When F replacing O (F$_\text{O}$) (site 1 of 3) in thortveitite-type Cd$_{2}$V$_{2}$O$_{7}$ (1/21 substitution) is calculated with DFT-PBE, the substitution energy E$_{sub}$ is 0.27 eV. We ran DFT-PBE on Ge replacing Ga (Ge$_\text{Ga}$) (site 2 of 2) in Al1 Ga2 N3 (R3) (1/16 substitution) and found that its substitution energy E$_{sub}$ is 2.46 eV. We ran DFT-PBE on Ge replacing As (Ge$_\text{As}$) (next to 1 B) in Al2 As3 B1 (P3m1) (1/12 substitution) and found that its substitution energy E$_{sub}$ is 1.36 eV. We ran PET-OMAD-S (machine-learned potential) on P replacing Se (P$_\text{Se}$) in 1T-PtSe$_{2}$ (1/18 substitution) (remark: doubtful: it includes the strain energy of another functional's geometry) and found that its substitution energy E$_{sub}$ is 0.24 eV. When Ti replacing vanadium (Ti$_\text{V}$) in B4 Mo1 V1 (Pmmm) (1/4 substitution) is calculated with SevenNet-l3i5 (machine-learned potential), the substitution energy E$_{sub}$ is -1.23 eV. We ran DFT-PBEsol on Mg substituting for Ca in CaCH2O3Cl (C2/m) (1 in 4) and found that its substitution energy E$_{sub}$ is 2.01 eV. We ran PET-OMat-S (machine-learned potential) on Zn replacing In (Zn$_\text{In}$) in In1 O3 Sc1 (R3c) (1/8 substitution) and found that its substitution energy E$_{sub}$ is 1.67 eV. When P replacing As (P$_\text{As}$) (site 1 of 4) in As4 Mo3 Nb1 (Pm) (-1% biaxial strain in the (001) plane (indexed on the ordered cell), 1 in 16) is calculated with r2SCAN+D3(BJ)-ATM (remark: doubtful: it includes the strain energy of another functional's geometry), the substitution energy E$_{sub}$ is -0.69 eV. We ran DFT-PBE on C replacing N (C$_\text{N}$) (site 2 of 8) in ordered Ge$_{2.5}$Si$_{0.5}$N$_{4}$ (Pm) (1/16 substitution) (remark: doubtful: it includes the strain energy of another functional's geometry) and found that its substitution energy E$_{sub}$ is 2.36 eV. When Ag replacing Pt (Ag$_\text{Pt}$) (site 3 of 4) in ordered PtGe$_{0.25}$Si$_{0.75}$ (Pm) (1/16 substitution) is calculated with r2SCAN+rVV10 (remark: doubtful: it includes the strain energy of another functional's geometry), the substitution energy E$_{sub}$ is 2.10 eV. We ran DFT-PBEsol on Ge replacing Al (Ge$_\text{Al}$) in Al1 In2 N3 (P3m1) (1/4 substitution) and found that its substitution energy E$_{sub}$ is 2.76 eV. We ran DFT-PBEsol on In replacing Si (In$_\text{Si}$) (site 1 of 2) in ordered Sn$_{0.5}$Ge$_{1.5}$SiN$_{4}$ (Pm) (1/4 substitution) and found that its substitution energy E$_{sub}$ is 4.42 eV.